DFT results

Crystal; System; Theory; Remark; Result
bilayer of WSSe (Se-W-S from the bottom) on WSe2 sliding from AbA BaB to AbA CbC stacking; sites lettered from the bottom, anions in capitals, strained to a common lattice; optB86b-vdW; "not checked against measurements; sensitive to the choice of valence shells"; "interlayer binding energy Eb (AbA BaB stacking) 25.36 meV/Å²; interlayer slip barrier from AbA BaB stacking 29.72 meV per unit cell; interlayer sliding barrier per unit area starting from the AbA BaB configuration 3.225 meV/Å²; energy barrier for sliding out of the AbA CbC configuration 2.36 meV per unit cell; maximum interlayer shear stress for sliding out of AbA BaB stacking 652 MPa"
monolayer MoS2 supported by a polar CuBiP2S6 monolayer; 2×2 on 1×1 cells, the polar layer strained to fit, the polar layer's dipole away from MoS2, which lies on its side without the Cu; r²SCAN+rVV10; not checked against measurements; "interlayer binding energy Eb 15.85 meV/Å²; interlayer distance between facing atomic planes 3.300 Å; electrostatic potential difference (top vacuum minus bottom vacuum) -0.335 V; Δne (polar layer → MoS2) 1.78 ×10¹² cm⁻²"
a bilayer of α-In2Se3 (fourfold side up) on α-In2Se3 (fourfold side down) sliding from AbBcA BaCcB to AbBcA CbAaC stacking; at -2% biaxial strain, sites lettered from the bottom, anions in capitals; rev-vdW-DF2; "not checked against measurements; a layer's own planes slip at some shifts, so it may keep its form only by symmetry; sensitive to the choice of valence shells"; "interlayer binding energy Eb 17.28 meV/Å²; maximum shear stress along the interlayer sliding path 338 MPa"
parallel bilayer of WSi2N4 sliding from AbBcBbA BcCaCcB to AbBcBbA CaAbAaC stacking; sites lettered from the bottom, anions in capitals; LDA; "not checked against measurements; the LDA lacks long-range dispersion"; interlayer binding energy Eb 9.59 meV/Å²
5-layer stack of BN in Ab Ba Ac Ba Ab stacking; sites lettered from the bottom, anions in capitals; LDA; "not checked against measurements; the LDA lacks long-range dispersion"; interlayer binding energy per van der Waals gap 10.17 meV/Å²
AbA BcB CaC AbA homostructure of 4 WSe2 monolayers; sites lettered from the bottom, anions in capitals; LDA; "not checked against measurements; the LDA lacks long-range dispersion"; interlayer binding energy per van der Waals gap 12.46 meV/Å²
5-layer stack of MoS2 in AbA BcB CaC BcB AbA stacking; sites lettered from the bottom, anions in capitals; r²SCAN+rVV10; not checked against measurements; interlayer binding energy per van der Waals gap 22.13 meV/Å²
a parallel bilayer of WS2 sliding from AbA BcB to AbA CaC stacking; at -1% biaxial strain, sites lettered from the bottom, anions in capitals; optB86b-vdW; "not checked against measurements; sensitive to the choice of valence shells"; "interlayer binding energy Eb 24.96 meV/Å²; energy barrier for interlayer sliding 13.95 meV per unit cell; sliding energy barrier per unit area 1.637 meV/Å²; maximum shear stress along the interlayer sliding path 458 MPa"